- NiCuZnAl (P4mm), Pb substituting for Al, 1 in 8: r2SCAN ΔE_sub 2.9 eV
- AgScP2Se6 (#163), 2D sheet, 2-layer-thick film: TASK ionization potential 5.9 eV
- RhKTe2(11-20) (#160), film thickness 6.1 Å: HSE06 EA 3.2 eV
- CsCl-type CuPd, Zr on the Pd site (ZrPd), 1 out of 16: r2SCAN density of states within about 0.4 eV of the Fermi energy 0.396 states/eV per atom